Calculated properties

perovskite YTiO3 (100) in Pnma, #62, 11.4 Å film
functional: PBEsol
remark: doubtful: it includes the strain energy of another functional's geometry
surface energy σ: 1.38 J/m^2